Simulation summary

Na3TbHfO5 [C2/m] by r²SCAN -> volume 12.8 A^3/atom
NiMnS2 [R3m] by r²SCAN+rVV10 -> volume 15.8 A^3/atom
Ba3SrAl2Os2O12 [Pn-3m] by r²SCAN -> volume 12.2 A^3/atom
Pt2Ni3Co [P4/mmm, No. 123] by r²SCAN -> volume 12.3 A^3/atom
Y2CoVN4 [P21/c] by r²SCAN -> volume 12.1 A^3/atom
CoInIrS4 [Cm] by r²SCAN+rVV10 -> volume 18.6 A^3/atom
In4LaSr [P-6m2, No. 187] by r²SCAN -> volume 29.9 A^3/atom
Mg4B6O13 [I-43m] by r²SCAN -> volume 9.1 A^3/atom
Cu3RuMnAs [Pm, No. 6] by r²SCAN -> volume 13.2 A^3/atom
LuMnMoO4 [Imma] by r²SCAN+U -> volume 13.2 A^3/atom
AlMnHf [Imma, No. 74] by r²SCAN -> volume 16.6 A^3/atom
Ta2Zr5La3 [Pm, No. 6] by r²SCAN -> volume 26.9 A^3/atom
AuW2P3 [P-6m2, No. 187] by r²SCAN+rVV10 -> volume 16.3 A^3/atom
MnBa2F7 [C2/c, No. 15] by r²SCAN+U -> volume 15.8 A^3/atom
Fe4NaN4 [I4/m, No. 87] by GGA-PBEsol -> volume 9.4 A^3/atom
CaNi3Se4 [R-3m] by r²SCAN -> volume 18.4 A^3/atom